First-principles data

bare CoSi2(111), ending in a Si-Co-Si trilayer, ordered monolayer of the phosphonic acid C12H27O3P (R-PO(OH)2 → RPO3H* + ½ H2, R = dodecyl)
functional: optB88-vdW on rev-vdW-DF2 geometries
remark: not checked against measurements; a small difference, which magnifies errors; at one density or more, a proton has passed between the heads, so the equation gives their average form; at one density or more, includes a rearrangement of the surface
differential reaction energy per molecule from 3.28 to 4.10 molecules/nm² (negative = favorable): -3.2 eV

bare WC(0001), ending in W, ordered monolayer of the phosphonic acid C8H19O3P (R-PO(OH)2 → RPO3H* + ½ H2, R = octyl)
functional: optB88-vdW on rev-vdW-DF2 geometries
remark: not checked against measurements; a small difference, which magnifies errors
differential reaction energy per molecule from 3.42 to 3.90 molecules/nm² (negative = favorable): -4.5 eV
differential reaction energy per molecule from 3.90 to 4.55 molecules/nm² (negative = favorable): -5.3 eV